r2SCAN+U run on Sr₆Co₃FeO₁₂ [C2] (remark: elastically unstable) finished: density = 5.50 g/cm³
DFT (r2SCAN) run on BaAuZn₂Ga [Imm2] finished: density = 7.92 g/cm³